Within SevenNet-l3i5 (machine-learned potential), rhombohedral TiW2B6 [R-3m, rhombohedral] is found to have a mean atomic volume of 8.8 Å³/atom.
Within PET-OMat-S (machine-learned potential), orthorhombic ordered Ni2Ge0.5Si0.5 [Pmc21, orthorhombic] (under biaxial strain of -0.8% in the (100) plane) is found to have a mean atomic volume of 11.3 Å³/atom.